Computed values

- α-cristobalite SiO2(101) with 4.9 single silanols per nm², band of the Si-O stretch of OH bonded to Si (mixed with the bend of OH bonded to Si; motion of the slab's own bonds; 5 modes per cell) at the reacting site before the step O-SiMe3* + HfCl4 → O-HfCl3* + SiMe3Cl (earlier: SiMe3(NMe2) binds at O-H and loses NMe2 as HNMe2), 1.6 nm² cell: r2SCAN+rVV10 (remark: not checked against measurements) IR intensity per cell with the field normal to the surface 430 km/mol